Simulation summary

When CsVSe₂ (001) in C2/c, no. 15 (d_slab = 10.6 Å) is calculated with DFT (PBEsol), the maximum spin magnetic moment on a single atom is 1.752 μB.
When CaPd₂GaGe in P4/nmm, no. 129 is calculated with PET-OMAD-S (machine-learned potential), the atomic volume is 18.3 Å^3/atom.
We ran HSE06 hybrid DFT on the neutral Cs vacancy in CsPbI₃ in Cmcm, no. 63 (30 atoms per supercell, pure elements as reference) (remark: doubtful: it includes the strain energy of another functional's geometry) and found that its formation energy is 4.40 eV.
When AgZnGaS₃ (010) in Cm, no. 8 (d_slab = 5.7 Å) is calculated with r2SCAN meta-GGA, the ionization potential (IP) is 6.12 eV.
We ran HSE06 hybrid DFT on Ag₇Al₃ in Pm, no. 6 (remark: doubtful) and found that its density of electronic states g(E) within roughly 0.4 eV on either side of the Fermi level is 0.214 states/eV per atom.
We ran r2SCAN meta-GGA on RhSn₂ (101) in I4/mcm, no. 140 (d_slab = 4.2 Å) and found that its average nearest-neighbour interatomic distance is 2.684 Å, its film thickness measured between the outermost atomic centers is 2.787 Å and its separation of the closest pair of atoms is 2.677 Å.
When orthorhombic LaTiO₃ in Pnma, no. 62 is calculated with r2SCAN-L, the density of electronic states g(E) within roughly 0.4 eV on either side of the Fermi level is 0.509 states/eV per atom.
When Cd substituting for Ga in CaRh₂GaGe in I4mm, no. 107 (1 out of 5) is calculated with DFT (PBEsol), the ΔE_sub is 1.59 eV.
When AgCu₉ (010) in C2/m, no. 12 (d_slab = 5.4 Å) is calculated with r2SCAN meta-GGA, the average nearest-neighbour interatomic distance is 2.491 Å, the film thickness measured between the outermost atomic centers is 3.984 Å and the separation of the closest pair of atoms is 2.440 Å.
We ran DFT (PBEsol) on Ag₇Cu₃ in P4/mmm, no. 123 and found that its density of electronic states g(E) within roughly 0.2 eV on either side of the Fermi level is 0.276 states/eV per atom.
We ran optPBE-vdW on Cd₄ZnSe₂Te₃ (112̄0) in R3m, no. 160 (d_slab = 4.4 Å) and found that its EA is 3.81 eV.
We ran DFT (PBEsol) on a neutral Cd vacancy in Ti2CdC in P63/mmc (32-atom cell) and found that its density of electronic states g(E) within roughly 0.4 eV on either side of the Fermi level is 0.689 states/eV per atom.
When Li substituting for Au in Nb₃Au₂ in I4/mmm, no. 139 (1 out of 10) is calculated with BLYP, the density of electronic states g(E) within roughly 0.4 eV on either side of the Fermi level is 0.668 states/eV per atom.
We ran DFT (PBEsol) on PtCu₂Al (010) in C2/m, no. 12 (d_slab = 4.2 Å) and found that its surface energy σ is 2.11 J/m^2.
When a two-dimensional structure of TeAsCl in P3m1, no. 156 (2-layer stack) is calculated with r2SCAN+D3(BJ) (remark: doubtful), the EA is 3.51 eV.
We ran PET-MAD-S 1.6 (machine-learned potential) on Se substituting for P in BaGaP2O8 in C2/m (1 in 8) and found that its ΔE_sub is 4.67 eV.
When the neutral Cd vacancy (site 2 of 2) in YCd₂BiO₆ in R3, no. 146 (supercell size: 30 atoms) is calculated with DFT (PBEsol), the total spin moment m_s of the cell is 1.994 μB and the maximum spin magnetic moment on a single atom is 0.372 μB.
When the (010) surface of Hf2TiMoN2 in Amm2 (14.9 Å film) is calculated with r2SCAN+D3(BJ)-ATM+SOC, the density of electronic states g(E) within roughly 0.2 eV on either side of the Fermi level is 0.586 states/eV per atom.
We ran MACE-MPA-0 (machine-learned potential) on Sc2Te3 in R-3 (remark: without LO-TO splitting) and found that its highest phonon wavenumber at q = 0 (without LO–TO splitting) is 253 cm^-1.
We ran vdW-DF3-opt1 on Zr₂Ta₂Se₇S in P3̄m1, no. 164 (middle pair) (remark: doubtful: it includes the strain energy of another functional's geometry) and found that its pair association energy (negative favors association) is 0.025 eV.
We ran DFT (PBEsol) on the (11-20) surface of HfTaCN in P3m1 (6.2 Å film) and found that its work function φ is 3.93 eV.
We ran r2SCAN+rVV10+SOC on SrLa₂P (112̄0) in R3m, no. 160 (d_slab = 8.1 Å) and found that its computed E_g is 0.00 eV.
When K2NbCl2Br4 in C2/m is calculated with DFT (PBEsol), the density of electronic states g(E) within roughly 0.2 eV on either side of the Fermi level is 1.001 states/eV per atom.
When Ir₄YBiO₁₂ in C2/m, no. 12 is calculated with r2SCAN meta-GGA, the ρ_calc is 9.237 g/cm^3, the average nearest-neighbour interatomic distance is 2.016 Å, the unit cell dimension a is 10.85 Å, the lattice parameter b is 9.079 Å, the lattice constant c is 5.242 Å and the conventional unit-cell parameter β is 118.8 deg.
We ran HSE06 hybrid DFT on Rh₃InGaS₂ in R3̄m, no. 166 and found that its formation energy per atom is -0.69 eV/atom.
When Sn substituting for Mg in Ba₂MgRuO₆ in Fm3̄m, no. 225 (1 out of 4) is calculated with DFT (PBEsol) (remark: not the ground state), the ΔE_sub is 1.58 eV.
When Cd₂SnGeAs₄ in I4̄2m, no. 121 is calculated with r2SCAN meta-GGA, the density of electronic states g(E) within roughly 0.4 eV on either side of the Fermi level is 0.119 states/eV per atom.
When Sr₈RhAu₂ (110) in C2/m, no. 12 (d_slab = 7.6 Å) is calculated with DFT (PBEsol), the density of electronic states g(E) within roughly 0.2 eV on either side of the Fermi level is 0.589 states/eV per atom.
We ran r2SCAN meta-GGA on Sr₂Cu₄AlGe₃ in P4̄m2, no. 115 and found that its density of electronic states g(E) within roughly 0.4 eV on either side of the Fermi level is 0.399 states/eV per atom.
When MgYSc (100) in P4/nmm, no. 129 (d_slab = 5.0 Å) is calculated with optB88-vdW (remark: doubtful: it includes the strain energy of another functional's geometry), the surface energy σ is 1.23 J/m^2.
We ran PET-OMat-S (machine-learned potential) on neutral W on the Ni site (site 2 of 2) in WPtNi₂ in I4̄m2, no. 119 (36 atoms per supercell, pure elements as reference) and found that its formation energy is 1.02 eV.
We ran r2SCAN+rVV10 on a two-dimensional structure of PbMn₂I₆ in C2/m, no. 12 (1-layer) and found that its maximum spin magnetic moment on a single atom is 4.647 μB.